With r2SCAN+rVV10, we obtain for Rb3Dy3PaS8 (space group R-3m, #166) a rubidium 4p occupation number per atom of 6.0, a centroid of the occupied Rb 4p PDOS (E_VBM = 0) of -12.11 eV, a dysprosium 5d occupation number per atom of 1.8, a protactinium 6d occupation number per atom of 2.4, a protactinium 5f occupation number per atom of 1.8 and a centroid of the occupied Pa 5f PDOS (E_VBM = 0) of -1.30 eV.

With r2SCAN meta-GGA, we obtain for GdPtGe (space group Pnma, #62) a gadolinium 5d occupation number per atom of 2.1, a centroid of the occupied Gd 5d PDOS (EF = 0) of -2.89 eV, a gadolinium 4f occupation number per atom of 7.1, a centroid of the occupied Gd 4f PDOS (EF = 0) of -5.22 eV, a platinum 5d occupation number per atom of 8.9 and a centroid of the occupied Pt 5d PDOS (EF = 0) of -3.65 eV.

Calculations on YbNiB4 (space group Pbam, #55) with r2SCAN meta-GGA yield an ytterbium 5d occupation number per atom of 2.0, a centroid of the occupied Yb 5d PDOS (EF = 0) of -5.28 eV, an ytterbium 4f occupation number per atom of 13.5, a centroid of the occupied Yb 4f PDOS (EF = 0) of -0.84 eV, a nickel 3d occupation number per atom of 8.6 and a centroid of the occupied Ni 3d PDOS (EF = 0) of -2.91 eV.

With r2SCAN meta-GGA, we obtain for Hf2VRu5B2 (space group P4/mbm, #127) a hafnium 5d occupation number per atom of 2.9, a centroid of the occupied Hf 5d PDOS (EF = 0) of -2.76 eV, a vanadium 3d occupation number per atom of 3.7, a centroid of the occupied V 3d PDOS (EF = 0) of -2.32 eV, a ruthenium 4d occupation number per atom of 7.3 and a centroid of the occupied Ru 4d PDOS (EF = 0) of -2.76 eV.

Calculations on Yb3TaO6 (space group C2/m, #12) with r2SCAN meta-GGA yield an oxygen 2p occupation number per atom of 4.9 and a centroid of the occupied O 2p PDOS (EF = 0) of -5.52 eV.

With r2SCAN meta-GGA, we obtain for UNi2P2 (space group I4/mmm, #139) a uranium 6d occupation number per atom of 2.9, a uranium 5f occupation number per atom of 3.0, a centroid of the occupied U 5f PDOS (EF = 0) of -0.72 eV, a nickel 3d occupation number per atom of 8.9, a centroid of the occupied Ni 3d PDOS (EF = 0) of -2.48 eV and a phosphorus 3p occupation number per atom of 3.5.

With r2SCAN meta-GGA, we obtain for MgAu5Zn (space group P4/mmm, #123) a gold 5d occupation number per atom of 9.8, a centroid of the occupied Au 5d PDOS (EF = 0) of -4.76 eV, a zinc 3d occupation number per atom of 10 and a centroid of the occupied Zn 3d PDOS (EF = 0) of -7.76 eV.

With r2SCAN meta-GGA, we obtain for ScZrPdPt (space group F-43m, #216) a platinum 5d occupation number per atom of 8.9 and a centroid of the occupied Pt 5d PDOS (EF = 0) of -4.10 eV.

With r2SCAN meta-GGA, we obtain for La2MnPd3Sn4 (space group P-4m2, #115) a palladium 4d occupation number per atom of 9.3, a centroid of the occupied Pd 4d PDOS (EF = 0) of -3.36 eV, a tin 5s occupation number per atom of 1.4, a centroid of the occupied Sn 5s PDOS (EF = 0) of -7.65 eV, a tin 5p occupation number per atom of 2.9 and a centroid of the occupied Sn 5p PDOS (EF = 0) of -2.75 eV.

Calculations on Sc2MnFeGe2C (space group Cm, #8) with r2SCAN meta-GGA yield a scandium 3d occupation number per atom of 1.9, a centroid of the occupied Sc 3d PDOS (EF = 0) of -2.38 eV, a manganese 3d occupation number per atom of 5.8, a centroid of the occupied Mn 3d PDOS (EF = 0) of -2.44 eV, an iron 3d occupation number per atom of 6.8 and a centroid of the occupied Fe 3d PDOS (EF = 0) of -2.62 eV.

With r2SCAN meta-GGA, we obtain for LaMoO5 (space group P2_1/c, #14) a lanthanum 5d occupation number per atom of 1.0, a centroid of the occupied La 5d PDOS (E_VBM = 0) of -3.91 eV, a lanthanum 4f occupation number per atom of 0.2, a centroid of the occupied La 4f PDOS (E_VBM = 0) of -2.73 eV, a molybdenum 4d occupation number per atom of 3.4 and a centroid of the occupied Mo 4d PDOS (E_VBM = 0) of -5.10 eV.

With r2SCAN+U+rVV10, we obtain for Na4LiVI8 (space group Cmmm, #65) a vanadium 3d occupation number per atom of 3.5, a centroid of the occupied V 3d PDOS (E_VBM = 0) of -1.44 eV, an iodine 5p occupation number per atom of 5.6 and a centroid of the occupied I 5p PDOS (E_VBM = 0) of -1.24 eV.